Calculated properties

* β-silicon nitride in P6₃/m, C_{N}-C_{Si} pair, in its lowest form at each charge: HSE (remark: not checked against measurements) lowest eigenvalue of the elastic dipole tensor in charge state -1, with the Fermi level at the VBM (positive for lattice expansion) -11.3 eV, elastic dipole tensor, middle principal component, q = -1, E_F at VBM, positive if the defect expands the lattice -3.4 eV, P_max(q = -1, E_F = E_VBM), largest eigenvalue of the elastic dipole tensor (positive = expansion) 6.5 eV
* cubic SrTiO₃ (Pm-3m) with Si/(Si+Ti) = 12.5% (2.1×10²¹ cm⁻³), periodic array of neutral dopants, at the undoped r2SCAN lattice, no spin-orbit coupling: HSE06 on r2SCAN geometries (remark: not checked against measurements) energy shift on doping of the lowest component of the split conduction band minimum 0.052 eV, CB-edge spectral weight in the lowest split level 76 %, energy of the second-lowest split conduction-band-edge level in the doped crystal relative to the undoped edge 0.353 eV, spectral weight of the second-lowest level of the split conduction band edge 17 %
* amorphous form of GaF₃, reaction Ga* + 3 F* + 3 Zn(C2H5)2(g) → Ga vacancy + Ga(C2H5)3(g) + 3 ZnF(C2H5)(g) at a top Ga atom (originally bonded to 5 F), 1.39 nm² cell: HSE06-D3(BJ)//r2SCAN+rVV10 (remark: r2SCAN+rVV10 missed its lab check on which materials etch; one site of one small amorphous model) total reaction energy per atom removed 2.02 eV
* Co(iPr-dad)2 adsorbed on Si-terminated CoSi2(111) precovered with 16.1 Si per nm², 1.49 nm² cell, iPr-dad: 1,4-diisopropyl-1,4-diazabutadiene: rev-vdW-DF2 (remark: this method missed its lab check on clean surfaces) binding energy to the surface (negative if bound) -1.60 eV
* otherwise hydrogen-terminated Si(110) surface, band of the Si-Si stretch of SiH3 bonded to Si (mixed with the motion of the slab's own bonds; one mode per cell) at the reacting site after the step SiH3CH3(g) → SiH3* + CH3* (at two bonded surface atoms (bare Si and bare Si)), 1.3 nm² cell: rev-vdW-DF2 (remark: the product may have lower forms) avg. bond length (stretching bonds) 2.368 Å
* the aqueous equilibrium [Ge(H2O)4]²⁺ + C2H3O2⁻ ⇌ [Ge(C2H4O2)(OH)(H2O)]⁺ + 2 H2O, ligand, in any protonation state: acetate: ωB97M-V/SMD//B3LYP-D4 with 12 explicit outer waters (remark: this method missed its lab check; the method's mean absolute error on like measurements is 2.5 log units; a species may have a lower form) log K for binding at 25 °C 4.5, Δ_rG⦵(25 °C) -25.6 kJ/mol
* pristine anatase TiO₂(101), surface Ti atom (bonded to 5 O, and to F of the adsorbate; 0.9 Å below the adsorbate-free surface's top heavy atom) beside intact adsorbed octafluorocyclobutane, coverage 0.86 per nm²: HSE06 ΔSCF on r2SCAN+rVV10 geometries (remark: its lab check passed, but had no case like this; less sure for a transition metal in a compound) Ti 2p3/2 chemical shift referenced to the substrate's own Ti 2p3/2 line -0.13 eV
* Si–O bond breaking in SiF₃-OZr(OH)₃ (a cluster representing zirconium silicate) via H₃O⁺-assisted hydrolysis in water, 3 further explicit waters, etchant at 1 mol/L, associative path: r2SCAN-D4/SMD//B3LYP-D4 (remark: this method missed its lab check; includes the metal's uptake of water; the metal may hold too few waters; forms with a further bridge, which can be much lower, were left out) ΔG_RC relative to isolated reactants (T = 25 °C) -48.0 kJ/mol, free energy of TS1 (Si–O formation with H transfer) relative to the isolated reactants at 25 °C -12.7 kJ/mol, relative free energy ΔG of the adduct IM1 at 25 °C (separated reactants taken as zero) -39.7 kJ/mol, Gibbs free energy of the second transition state (H transfer) relative to the separated reactants at 25 °C 1.2 kJ/mol, ΔG of the second intermediate vs. separated reactants (adduct, 25 °C) -23.9 kJ/mol, free energy at 25 °C of the third activated complex (cleavage of the Si-O bond) with the separated reactants taken as zero -4.9 kJ/mol
* MgZnSe₂ in P-4m2, Pd_{Zn} center, an ordered alloy, in the growth that favours it most, with chemical potentials relative to the elements of -0.26 eV for Pd and -1.15 eV for Zn: r2SCAN+rVV10 with HSE06 band edges (remark: not checked against measurements) ΔE_f(q = +2) with the Fermi energy at the VBM 1.20 eV, ΔE_f(q = +1) with the Fermi energy at the VBM 1.07 eV, ΔE_f(q = 0) with the Fermi energy at the VBM 1.69 eV, ΔE_f(q = -1) with the Fermi energy at the VBM 3.38 eV, ΔE_f(q = -2) with the Fermi energy at the VBM 6.13 eV, formation energy with the Fermi level at midgap 1.69 eV
* TiN in Fm-3m, cleavage through a sheet of interstitial B in the (100) plane, 2.79 B per nm² or 1 per 4 primitive cells of the plane, neutral cell, cut between atomic planes 2.12 Å apart, with Ti and N outermost on both sides: r²SCAN rigid decohesion energy at an opening of 0.25 Å 0.413 J m-2, rigid decohesion energy at an opening of 0.38 Å 0.777 J m-2, rigid decohesion energy at an opening of 0.45 Å 0.979 J m-2, rigid decohesion energy at an opening of 0.65 Å 1.512 J m-2, rigid decohesion energy at an opening of 0.9 Å 2.011 J m-2, rigid decohesion energy at an opening of 1.4 Å 2.458 J m-2
* silicon carbide in P6₃mc, Si primary knock-on atom (PKA), 4H polytype, on one of the polytype's inequivalent sites, bonded to 4 C, 192-atom cell at 0 K, kicked along [1 -0.61 -0.39 0.7], 33° from pointing at a bonded neighbour, on a line that passes 0.7 Å from the Si atom 3.0 Å ahead, one trajectory after a recoil of 81 eV: PBEsol on r2SCAN geometries (remark: not checked against measurements) stored energy E_stored of the displacement damage after structural relaxation 5.82 eV
* ruthenium in P6₃/mmc, yttrium diffusing by the vacancy mechanism, on Ru's site, paired with a vacancy of Ru: PBEsol on r2SCAN geometries (remark: not checked against measurements) barrier to migration parallel to the (001) plane 2.44 eV, upper bound on the 3D migration barrier 2.46 eV, solute–vacancy binding energy (positive = attractive) 0.95 eV
* cubic SrTiO3 (Pm-3m) with La on 12.5% of the Sr sites (2.1×10²¹ cm⁻³), periodic array of neutral dopants, at the undoped r2SCAN lattice, no spin-orbit coupling: r²SCAN (remark: not checked against measurements; forms that distort the whole host were lower) VBM energy of the doped crystal relative to the pristine VBM, after alignment at the host cores -0.133 eV, spectral weight retained by the valence band edge 99 %, atom-projected weight of La at the valence band edge E_V 0.6 %, doping-induced conduction band edge shift (aligned at the host cores) 0.096 eV, unfolded spectral weight of the conduction band minimum 100 %, La share of the CB edge 0.6 %
* the reactant complex of the gas-phase insertion W(CH3)6 + SiH2 → W(SiH2CH3)(CH3)5, singlet: r2SCAN-D4//ωB97X-D3(BJ) (remark: not checked against measurements) H(298 K) − ΣH(free reactants, 298 K) -49.9 kJ/mol
* tetragonal germanium dioxide, Al_{Ge}-Al_{Ge} pair, charge -1, spin 1/2, about Cs symmetry, nucleus: O with 3 Ge at 1.89 to 1.90 Å, 2.66 Å from the atom with the most spin, mean of 2 alike: r2SCAN on HSE06 geometries (remark: in a test radical the isotropic part was over 25% off the all-electron value) ¹⁷O isotropic hyperfine coupling constant -2.96 MHz, ¹⁷O dipolar hyperfine coupling T (A∥ = a_iso + 2T) -5.02 MHz
* B-O cleavage by aqueous HF₂⁻ etchant in a B(OH)₂-OSi(OH)₃ cluster model of BSG (borosilicate glass), 2 further explicit waters, etchant at 1 mol/L, associative path: ωB97M-V/C-PCM//B3LYP-D4 (remark: this method missed its lab check) ΔG‡ at 25 °C (maximum rise in G from the reactants or any prior minimum) 54.2 kJ/mol, log10(k_Eyring/s⁻¹) per bond at 25 °C with 1 mol/L etchant 3.3
* H diffusion along the Σ7 (321)[-111] symmetric tilt grain boundary in bcc Mo: GGA-PBEsol (remark: the same calculation in r2SCAN missed its lab check) ΔE_sub of H relative to the most stable H state there 1.42 eV, ΔE(H_i) relative to the most stable H state there 0.00 eV
* α-cristobalite SiO2(101) with 4.9 single silanols per nm², band of the antisymmetric C-H stretch of CH3 bonded to C (the lower in wavenumber of 2 such; one mode per cell) at the reacting site after the step O-MoCl4* + BEt3 → O-MoEtCl3* + BEt2Cl (earlier: MoCl5 binds at O-H and loses Cl as HCl), 1.6 nm² cell: r2SCAN+rVV10 (remark: not checked against measurements; the product may have lower forms) I_IR per cell (E ⊥ surface) 0.2 km/mol
* tetragonal strontium titanate in I4/mcm, Mn_{Ti} center, charge 0, spin 3/2, about C1 symmetry, nucleus: O with 1 Ti at 1.92 Å, 1 Mn at 1.95 Å and 2 Sr at 2.66 to 2.69 Å, 1.95 Å from the atom with the most spin: r2SCAN on HSE06 geometries (remark: some of the distortion may be the host's own; its structure isn't quite that of the measured centre) quadrupolar coupling constant χ of oxygen-17 -3.49 MHz, Voronoi spin population of the atom 0.018 electrons
* gaseous PMe2(tBu), name: (tert-butyl)dimethylphosphine: r2SCAN-D4//ωB97X-D3(BJ) (remark: not checked against measurements) adiabatic ionisation energy 7.25 eV
* carbon in Fd-3m, Be_{C}-Cᵢ pair, charge -1, spin 1/2, about C1 symmetry, nucleus: C with 3 C at 1.25 to 1.45 Å and 1 Be at 1.82 Å, part of the defect, 1.25 Å from the atom with the most spin: HSE (remark: this charge is never the stable one) smallest-magnitude principal component of the carbon-13 HFC tensor -19.8 MHz, intermediate-magnitude principal value of the ¹³C hyperfine tensor -24.3 MHz, largest-magnitude principal value of the ¹³C hyperfine tensor -43.9 MHz, core-polarization contribution to the ¹³C isotropic hyperfine coupling constant 8.97 MHz
* polar orthorhombic Hf₀.₅Zr₀.₅O₂ (space group 29) with cation-site Ca at 6.25% and compensating O vacancies on 3.12% of the O sublattice, clamped to the polar phase's (001) plane at -2% biaxial strain, in its own lowest orientation, one quasi-random Hf15Zr15Ca2O62 cell: r2SCAN+rVV10 (remark: not checked against measurements) ΔE relative to the polar Pca2_1 film -25.1 meV per formula unit
* amorphous In-Ga oxide (In:Ga = 3:1), In atom (bonded to 5 O; 3.39 Å from the defect) at an O vacancy holding two H (charge 0; as two H on metals; the missing O was bonded to 3 In and 1 Ga; nearest metals Ga at 2.1 Å, In at 2.2 Å, In at 2.2 Å, In at 2.3 Å and In at 3.6 Å): LAK on r2SCAN geometries (remark: such values missed their lab check, which had only other elements; a learned potential made the glass) nuclear quadrupole interaction constant C_Q(¹¹⁵In) -77 MHz
* adsorbed OH on clean TiC(100), coverage 0.82 per nm², intact: vdW-DF2 (remark: at best metastable, as a reacted form is lower in r2SCAN+rVV10) length of the shortest adsorbate-to-surface O-Ti bond 1.88 Å